First-principles data

With r²SCAN, we obtain for CaRh₂Ge (No. 194) a Ca 3d partial density of states at the Fermi level per eV per Ca atom of 0.21, a Rh 4d partial density of states at the Fermi level per eV per Rh atom of 0.57, a Ge 4s partial density of states at the Fermi level per eV per Ge atom of 0.044 and a Ge 4p partial density of states at the Fermi level per eV per Ge atom of 0.44.
With r²SCAN, we obtain for Mg2AgIn (P4/mmm) an Ag 4d partial density of states at the Fermi level per eV per Ag atom of 0.027, an In 5s partial density of states at the Fermi level per eV per In atom of 0.12 and an In 5p partial density of states at the Fermi level per eV per In atom of 0.39.
Calculations on Ra₂NiCoS₄ (No. 99) with r²SCAN yield a Ra 6d partial density of states at the Fermi level per eV per Ra atom of 0.042, a Ni 3d partial density of states at the Fermi level per eV per Ni atom of 0.58, a Co 3d partial density of states at the Fermi level per eV per Co atom of 0.29 and a S 3p partial density of states at the Fermi level per eV per S atom of 0.079.
Calculations on La₃Pd (No. 62) with r²SCAN yield a La 5d partial density of states at the Fermi level per eV per La atom of 0.97, a La 4f partial density of states at the Fermi level per eV per La atom of 0.10 and a Pd 4d partial density of states at the Fermi level per eV per Pd atom of 0.11.